crystal & symmetry & functional & volume [A^3/atom] \\
\hline
SiGe₂N₄ & Imma & MACE-MPA-0 (machine-learned potential) & 9.5 \\